Computed values

DFT-r2SCAN run on PbS32Sn15 (space group R-3m, #166), (12-32) face (remark: may be polar) finished: specific surface energy = 0.4 J/m^2
r²SCAN+rVV10 run on CuKO (space group I4/mmm, #139), (001) face finished: specific surface energy = 0.4 J/m^2
DFT-r2SCAN run on CuF48In8P7 (space group P1, #1), (01-1) face finished: specific surface energy = 0.1 J/m^2
DFT-r2SCAN run on Al3BaSi (space group I4mm, #107), (112) face finished: specific surface energy = 0.7 J/m^2
DFT-r2SCAN run on Ge24PtSc4V23 (space group C2, #5), (010) face finished: specific surface energy = 1.6 J/m^2
DFT-r2SCAN run on BeCa8O16Zn7 (space group Cm, #8), (010) face finished: specific surface energy = 1.6 J/m^2
r²SCAN+rVV10 run on GeMgRu (space group Pnma, #62), (201) face finished: specific surface energy = 1.6 J/m^2
DFT-r2SCAN run on Mg2NSc6 (space group Fm-3m, #225), (110) face finished: specific surface energy = 1.5 J/m^2
r²SCAN+rVV10 run on Bi12LaRh4 (space group Im-3, #204), (110) face finished: specific surface energy = 0.6 J/m^2
DFT-r2SCAN run on Mg15BeTe8S8 (space group C2), (011) surface finished: specific surface energy = 0.5 J/m^2
DFT-r2SCAN run on Fe3GeMn2 (space group P63/mmc, #194), (11-22) face finished: specific surface energy = 1.8 J/m^2
DFT-r2SCAN run on B2Cr (space group R-3m, #166), (01-12) face finished: specific surface energy = 2.8 J/m^2
DFT-r2SCAN run on Fe5Ge (space group C2/m, #12), (110) face finished: specific surface energy = 2.2 J/m^2
DFT-r2SCAN run on TiZn2Zr (space group P4/mmm, #123), (103) face finished: specific surface energy = 2.1 J/m^2
DFT-r2SCAN run on zinc blende GaP (space group F-43m, #216), (311) face (remark: may be polar) finished: specific surface energy = 1.1 J/m^2; vs experimental value: GaP (zinc-blende, F-43m): surface energy 1.9 J/m² ((110) face)
DFT-r2SCAN run on Ni3RuSi2 (space group Pmc21, #26), (130) face, non-spin-polarized finished: specific surface energy = 2.3 J/m^2
r²SCAN+rVV10 run on alpha-La2S3, (101) face finished: specific surface energy = 0.8 J/m^2
DFT-r2SCAN run on face-centered cubic Ir, (110) face finished: specific surface energy = 3.1 J/m^2
DFT-r2SCAN run on Fe3Ni4 (space group I4/mmm, #139), (001) face finished: specific surface energy = 2.4 J/m^2
DFT-r2SCAN run on Mg3O6Te (space group R-3, #148), (11-20) face finished: specific surface energy = 1.3 J/m^2
DFT-r2SCAN run on Ge4Pt4Rb (space group I4/m, #87), (130) face finished: specific surface energy = 0.8 J/m^2
r²SCAN+rVV10 run on GdRhTe (space group F-43m), (100) surface finished: specific surface energy = 1.2 J/m^2
DFT-r2SCAN run on Hf3N4Zr (space group P63/mmc, #194), (10-13) face finished: specific surface energy = 2.1 J/m^2
DFT-r2SCAN run on Ba8MoN24W7 (space group P1, #1), (-111) face (remark: may be polar) finished: specific surface energy = 0.6 J/m^2